Calculated properties

With the mean of r2SCAN and BEEF-vdW, we obtain for oxygen on a monolayer of Rh on Ir(111), after 300 L of O2 at 600 K an Ead of the most recently adsorbed O atoms of -1.04 eV and an average E_ads of O of -1.65 eV.
Calculations on O-covered Rh(111) prepared by dosing 300 L of O₂ at 600 K with BEEF-vdW (VASP) yield an Ead of the most recently adsorbed O atoms of -1.22 eV and an average E_ads of O of -1.56 eV.
Calculations on an atom of antimony jumping across site 5 along the 127° Si(III)–O–Si(IV) linkage at the interface of silicon (110) with SiO₂ (model B) with HSE yield a formation energy E_f relative to the atom in bulk crystalline Si of 3.35 eV.
Calculations on the Sn-doped a-Ni₀.₅₀(Si,Ge)0.50/Si₀.₅Ge₀.₅ contact stack (sample 2, dopant substituted for Ge at site 1 of the amorphous film, local environment of 4 Ni and 2 Si) with r²SCAN yield a dopant-induced volume change ΔV of 6.36 Å^3, an energy retained once the dopant has been removed of -0.0027 eV and a size of the volume change retained after the dopant is taken out of 0.036 Å^3.
Calculations on Si hopping along O-Si⁴⁺-O in amorphous SiO2, model A (around 30: Si-O-Si 127° and 132°) with PET-MAD (a learned potential) yield a reaction energy of the hop of 1.07 eV.
With CCSD(T) at the basis limit, we obtain for the insertion reaction SiH₂ + ClH₂Si–Cl → ClH₂Si–SiH₂–Cl a ΔE‡_ins of -6.19 kJ mol⁻¹ and a reaction energy E_rxn of -212.21 kJ mol⁻¹.
Calculations on the insertion of SiF(OH) into H3Si-OH with MP2 (PySCF, basis: jun-cc-pV(Q+d)Z) yield a ΔE‡_ins of 29.43 kJ mol⁻¹.
Calculations on O adsorbed on monolayer Ru on Ir/Rh(111) under +2% strain with RPA (VASP, free layers: 2, k points: 12, layers: 4) yield an adsorption energy E_ads of the O added between 1/2 and 1 ML of -1.73 eV.
With the mean of r2SCAN and BEEF-vdW, we obtain for the -3%-strained Ru(1 ML)/Pt(111) surface with adsorbed oxygen an adsorption energy of atomic oxygen at 1/4 monolayer coverage of -2.88 eV and an energy of interchanging the first and second layers of the O-covered surface of 0.50 eV/atom.
With r2SCAN (VASP, relaxed), we obtain for the gallium dopant on germanium site 15 (surrounded by 6 Ti, 1 Ge and 1 Si) in an amorphous Ti₀.₅₀(Si,Ge)0.50 contact layer on Si₀.₅Ge₀.₅ (wide sample 3) an energy of segregation from the bulk of -0.2 eV, a change in electron Schottky barrier height of 0.000 eV and a dopant-induced volume change ΔV of -0.799 Å^3.
With MP2 (Psi4, basis: jun-cc-pV(Q+d)Z), we obtain for the oxidative addition of the H₃Si–NH₂ bond to SiCl₂ a ΔE‡_ins of -1.76 kJ mol⁻¹.
With r2SCAN (VASP, on a learned potential's structure, cutoff ev: 450, mesh ang: 32, semicore: True), we obtain for a (101̄4) Ru GB with S solute occupying the substitutional site with more free volume an energy of segregation per defect of -1.44 eV and an EGB of 1.03 J m-2.
With r2SCAN (VASP, on a learned potential's structure, coarse mesh), we obtain for a Σ19(331) grain boundary in Rh with O at interstitial site 1 an energy of segregation per defect of -1.53 eV.
Calculations on a Σ5(310) grain boundary in Cu with C in hole 3 with r2SCAN (CP2K, on a learned potential's structure, mesh ang: 28, transmission mesh ang: 130) yield a specific grain boundary resistance of 0.627 fΩ m².
Calculations on B for Si in plane 1 (site 1, with 2 Ge and 2 Si as neighbours) at a contact of amorphous Ti0.50(Si,Ge)0.50 on Si0.5Ge0.5, sample 13 with a tunnelling model on r2SCAN (VASP, relaxed) yield a log₁₀[ρc/(Ω cm²)] of -9.05.
With HSE06+SOC, we obtain for the P-doped a-Ti₀.₅₀(Si,Ge)0.50/Si₀.₅Ge₀.₅ contact stack (sample 6, dopant substituted for Ge at site 6 of the amorphous film, local environment of 5 Ti and 2 Si) an energy of segregation from the bulk of -1.34 eV and a change in electron Schottky barrier height of -0.018 eV.
Calculations on oxygen on the (111) face of aluminum subjected to -4.8% strain with the mean of r2SCAN and BEEF-vdW yield an adsorption energy of atomic oxygen at 1/4 monolayer coverage of -4.36 eV, a differential Ead of O (θ from 1/4 to 1/2 ML) of -4.33 eV, an adsorption energy E_ads of the O added between 1/2 and 1 ML of -4.58 eV, a work function change at 1/4 ML of 0.07 eV and an energy of interchanging the first and second layers of the O-covered surface of 0.00 eV/atom.
Calculations on the B-for-Si substitution at plane 2, site 1 (4-fold coordinated by Si) in a-Ti₀.₅₀Si₀.₅₀-on-Si contact sample 14 with r2SCAN (our DFT code, on VASP's structure) yield an energy of segregation from the bulk of -0.65 eV and a change in electron Schottky barrier height of 0.158 eV.
With HSE06 (VASP, unrelaxed, k points: 2, spin orbit: False), we obtain for antimony incorporated in the film on the silicon site surrounded by 1 titanium and 3 silicon atoms (site 1) in sample 10 of silicon contacted with amorphous Ti₀.₅₀Si₀.₅₀ an energy of segregation from the bulk of -0.86 eV and a change in electron Schottky barrier height of -0.280 eV.
Calculations on Si migration along the Si⁰-Si²⁺-NH path (NH replacing O) at the Si(001)/SiO₂ interface (model A, entry 19, Si-Si bond length 2.35 Å, Si-O-Si bond angle 139°) with HSE yield a formation energy E_f relative to the atom in bulk crystalline Si of 4.04 eV, a reaction energy of the hop of -0.680 eV and a migration barrier of 1.16 eV.
Calculations on O hopping along Si⁰-Si²⁺-O at a Si(001)/SiO2 interface, model B (entry 12: Si-Si 2.34 Å, Si-O-Si 138°) with r2SCAN (VASP, on a learned potential's structure, repeats: 2x2x1) yield a formation energy E_f relative to the atom in bulk crystalline Si of -0.89 eV.
Calculations on oxygen on a monolayer of Ir on Pd(111) at -3% strain with RPA (VASP) yield an adsorption energy of atomic oxygen at 1/4 monolayer coverage of -1.76 eV and a differential Ead of O (θ from 1/4 to 1/2 ML) of -1.36 eV.
Calculations on Se for Si in plane 2 (site 2, with 2 Ti and 3 Si as neighbours) at a contact of amorphous Ti0.50Si0.50 on Si, sample 14 with r2SCAN (VASP, relaxed, force limit: 0.015, k points: 3) yield an energy of segregation from the bulk of -1.45 eV, a change in electron Schottky barrier height of 0.165 eV and a dopant-induced volume change ΔV of -6.36 Å^3.
With HSE06+SOC, we obtain for As at film void site 2 (neighbors Ti ×2, Si ×6) in a-Ti₀.₅₀Si₀.₅₀/Si contact stack sample #1 an energy of segregation from the bulk of -0.93 eV and a change in electron Schottky barrier height of 0.220 eV.
With r²SCAN, we obtain for In substituting for Si in plane 1 of the amorphous Ti₀.₅₀(Si,Ge)0.50 contact interface with Si₀.₅Ge₀.₅ (site 5, 4 Ti and 2 Si neighbors, wide sample 4) a dopant-induced volume change ΔV of 8.67 Å^3, an energy retained once the dopant has been removed of 0.00075 eV and a size of the volume change retained after the dopant is taken out of 0.11 Å^3.
With HSE06+SOC, we obtain for the in-film P-on-Si substitution with 2 Ti and 2 Si neighbours at the a-Ti₀.₅₀Si₀.₅₀-on-Si contact (site 1, wide sample 9) an energy of segregation from the bulk of -1.02 eV and a change in electron Schottky barrier height of -0.046 eV.
Calculations on the antimony dopant on germanium site 6 (surrounded by 5 Ti, 1 Ge and 1 Si) in an amorphous Ti₀.₅₀(Si,Ge)0.50 contact layer on Si₀.₅Ge₀.₅ (wide sample 4) with r2SCAN (VASP, relaxed, k points: 3, spin orbit: False) yield an energy of segregation from the bulk of -0.78 eV, a change in electron Schottky barrier height of 0.002 eV and a dopant-induced volume change ΔV of 4.81 Å^3.
Calculations on S hopping along Si³⁺-O-Si⁴⁺ at a Si(110)/SiO2 interface, model C (across 12: Si-O-Si 136°) at -0.1% strain with HSE yield a formation energy E_f relative to the atom in bulk crystalline Si of 2.90 eV, a reaction energy of the hop of -0.100 eV and a migration barrier of 0.87 eV.
Calculations on As for Si in plane 3 (site 1, with 2 Ge and 2 Si as neighbours) at a contact of amorphous Ti0.50(Si,Ge)0.50 on Si0.5Ge0.5, sample 1 with r2SCAN (VASP, unrelaxed) yield an energy of segregation from the bulk of -0.36 eV and a change in electron Schottky barrier height of -0.573 eV.
With the mean of r2SCAN and BEEF-vdW, we obtain for oxygen on the (0001) face of osmium subjected to +3% strain an adsorption energy of atomic oxygen at 1/4 monolayer coverage of -2.74 eV, a differential Ead of O (θ from 1/4 to 1/2 ML) of -2.17 eV, an adsorption energy E_ads of the O added between 1/2 and 1 ML of -1.68 eV, a work function change at 1/4 ML of 0.01 eV, a surface-normal vibrational wavenumber of O at 1/4 ML of 471 cm-1 and an energy of interchanging the first and second layers of the O-covered surface of 0.00 eV/atom.
Calculations on the B-for-Si substitution at plane 3, site 1 (4-fold coordinated by Si) in a-Co₀.₅₀Si₀.₅₀-on-Si contact sample 3 with r2SCAN (VASP, relaxed, k points: 4) yield an energy of segregation from the bulk of -0.26 eV, a change in electron Schottky barrier height of 0.490 eV and a dopant-induced volume change ΔV of -9.42 Å^3.
With kinetic Monte Carlo on BEEF-vdW (VASP), we obtain for O/Ru(0001) at +2% strain after exposure to 3 L of O₂ at 400 K a coverage of adsorbed oxygen of 0.42 ML.